Simulation summary

Task: estimate the DFT-r2SCAN result for La3Pt4Zn4 in Immm (relaxed using the r2SCAN functional, a the shortest axis and c the longest).
Answer: ballistic conductance per area (across the (111) plane) 0.479 ×10¹⁵ S/m²

Q: What does r²SCAN+SOC give for SrAg5 in P6/mmm (remark: not checked against measurements)?
A: The ballistic conductance per area (across the (0001) plane) is 0.757 ×10¹⁵ S/m², the ballistic conductance per area (across the (10-10) plane) is 0.521 ×10¹⁵ S/m², the ballistic conductance per area (across the (11-20) plane) is 0.534 ×10¹⁵ S/m², the ballistic conductance per area (across the (10-11) plane) is 0.696 ×10¹⁵ S/m² and the ballistic conductance per area (mean over all planes) is 0.626 ×10¹⁵ S/m².

Q: What does r²SCAN+SOC give for CrB-type CaSi in Cmcm (remark: not checked against measurements)?
A: The ballistic conductance per area (across the (111) plane) is 0.272 ×10¹⁵ S/m² and the ballistic conductance per area (mean over all planes) is 0.242 ×10¹⁵ S/m².

Q: What does r²SCAN+SOC give for BaPtSi in P213 (relaxed using the r2SCAN functional)?
A: The ballistic conductance per area (across the (001) plane) is 0.157 ×10¹⁵ S/m², the ballistic conductance per area (across the (110) plane) is 0.165 ×10¹⁵ S/m² and the ballistic conductance per area (across the (111) plane) is 0.168 ×10¹⁵ S/m².

Q: What does LAK give for Sc2RuIn in P4/mmm (remark: not checked against measurements)?
A: The ballistic conductance per area (across the (001) plane) is 0.460 ×10¹⁵ S/m², the ballistic conductance per area (across the (100) plane) is 0.300 ×10¹⁵ S/m², the ballistic conductance per area (across the (110) plane) is 0.339 ×10¹⁵ S/m², the ballistic conductance per area (across the (101) plane) is 0.370 ×10¹⁵ S/m², the ballistic conductance per area (across the (111) plane) is 0.375 ×10¹⁵ S/m² and the ballistic conductance per area (mean over all planes) is 0.402 ×10¹⁵ S/m².

Task: estimate the DFT-r2SCAN result for SrZnSb2 in Pnma (r2SCAN structure, axes b < c < a) (remark: without dispersion, so weakly bound layers or chains may lie too far apart; its Fermi surface is small, so slight doping could change this greatly).
Answer: ballistic conductance per area (across the (001) plane) 0.0185 ×10¹⁵ S/m², ballistic conductance per area (across the (100) plane) 0.0170 ×10¹⁵ S/m², ballistic conductance per area (across the (010) plane) 0.0212 ×10¹⁵ S/m², ballistic conductance per area (across the (110) plane) 0.0211 ×10¹⁵ S/m², ballistic conductance per area (across the (101) plane) 0.0185 ×10¹⁵ S/m² and ballistic conductance per area (across the (011) plane) 0.0192 ×10¹⁵ S/m²

Q: What does DFT-HSE06 give for NiRhP in P-62m (relaxed using the r2SCAN functional)?
A: The ballistic conductance per area (across the (0001) plane) is 0.387 ×10¹⁵ S/m², the ballistic conductance per area (across the (10-10) plane) is 0.365 ×10¹⁵ S/m², the ballistic conductance per area (across the (11-20) plane) is 0.364 ×10¹⁵ S/m² and the ballistic conductance per area (across the (10-11) plane) is 0.379 ×10¹⁵ S/m².

Task: estimate the RPBE result for orthorhombic ScRuSi (remark: not checked against measurements).
Answer: ballistic conductance per area (across the (001) plane) 0.525 ×10¹⁵ S/m², ballistic conductance per area (across the (100) plane) 0.384 ×10¹⁵ S/m², ballistic conductance per area (across the (010) plane) 0.671 ×10¹⁵ S/m², ballistic conductance per area (across the (110) plane) 0.604 ×10¹⁵ S/m², ballistic conductance per area (across the (101) plane) 0.472 ×10¹⁵ S/m² and ballistic conductance per area (across the (011) plane) 0.650 ×10¹⁵ S/m²

Task: estimate the DFT-PBEsol result for AuCu3-type LaTl3 (relaxed using the r2SCAN functional).
Answer: ballistic conductance per area (across the (001) plane) 0.560 ×10¹⁵ S/m², ballistic conductance per area (across the (110) plane) 0.567 ×10¹⁵ S/m² and ballistic conductance per area (across the (111) plane) 0.556 ×10¹⁵ S/m²

Task: estimate the DFT-HSE06 result for C15 Al2Ca in Fd-3m (remark: not checked against measurements).
Answer: ballistic conductance per area (across the (001) plane) 0.662 ×10¹⁵ S/m², ballistic conductance per area (across the (110) plane) 0.658 ×10¹⁵ S/m², ballistic conductance per area (across the (111) plane) 0.611 ×10¹⁵ S/m² and ballistic conductance per area (mean over all planes) 0.655 ×10¹⁵ S/m²

Q: What does DFT-HSE06 give for BaRu3Sn6 in Cmcm (r²SCAN geometry, c < a < b setting)?
A: The ballistic conductance per area (across the (111) plane) is 0.277 ×10¹⁵ S/m².

Task: estimate the DFT-PBEsol result for TaOsTe4 in Pmn21 (relaxed using the r2SCAN functional, a the shortest axis and c the longest) (remark: without dispersion, so weakly bound layers or chains may lie too far apart).
Answer: ballistic conductance per area (across the (001) plane) 0.0455 ×10¹⁵ S/m², ballistic conductance per area (across the (100) plane) 0.188 ×10¹⁵ S/m², ballistic conductance per area (across the (010) plane) 0.0817 ×10¹⁵ S/m², ballistic conductance per area (across the (110) plane) 0.181 ×10¹⁵ S/m², ballistic conductance per area (across the (101) plane) 0.182 ×10¹⁵ S/m² and ballistic conductance per area (across the (011) plane) 0.0716 ×10¹⁵ S/m²

Q: What does LAK give for Hf2Ag in I4/mmm (relaxed using the r2SCAN functional)?
A: The ballistic conductance per area (across the (001) plane) is 0.279 ×10¹⁵ S/m², the ballistic conductance per area (across the (100) plane) is 0.368 ×10¹⁵ S/m², the ballistic conductance per area (across the (110) plane) is 0.385 ×10¹⁵ S/m², the ballistic conductance per area (across the (101) plane) is 0.361 ×10¹⁵ S/m² and the ballistic conductance per area (across the (111) plane) is 0.382 ×10¹⁵ S/m².

Task: estimate the DFT-HSE06 result for lutetium tritelluride (LuTe3) in Cmcm (structure optimized with r2SCAN, axes chosen so that b > c > a) (remark: without dispersion, so weakly bound layers or chains may lie too far apart).
Answer: ballistic conductance per area (across the (001) plane) 0.502 ×10¹⁵ S/m², ballistic conductance per area (across the (100) plane) 0.501 ×10¹⁵ S/m², ballistic conductance per area (across the (010) plane) 0.0222 ×10¹⁵ S/m², ballistic conductance per area (across the (110) plane) 0.495 ×10¹⁵ S/m², ballistic conductance per area (across the (101) plane) 0.419 ×10¹⁵ S/m² and ballistic conductance per area (across the (011) plane) 0.495 ×10¹⁵ S/m²

Q: What does DFT-r2SCAN give for CaAu in Cmcm (structure optimized with r2SCAN, axes chosen so that b > c > a)?
A: The ballistic conductance per area (across the (001) plane) is 0.636 ×10¹⁵ S/m², the ballistic conductance per area (across the (100) plane) is 0.396 ×10¹⁵ S/m², the ballistic conductance per area (across the (010) plane) is 0.483 ×10¹⁵ S/m², the ballistic conductance per area (across the (110) plane) is 0.416 ×10¹⁵ S/m², the ballistic conductance per area (across the (101) plane) is 0.566 ×10¹⁵ S/m² and the ballistic conductance per area (across the (011) plane) is 0.622 ×10¹⁵ S/m².

Q: What does TASK give for tantalum heminitride (Ta2N) in P-3m1 (remark: not checked against measurements)?
A: The ballistic conductance per area (across the (0001) plane) is 0.927 ×10¹⁵ S/m², the ballistic conductance per area (across the (10-10) plane) is 0.709 ×10¹⁵ S/m², the ballistic conductance per area (across the (11-20) plane) is 0.711 ×10¹⁵ S/m², the ballistic conductance per area (across the (10-11) plane) is 0.764 ×10¹⁵ S/m² and the ballistic conductance per area (mean over all planes) is 0.780 ×10¹⁵ S/m².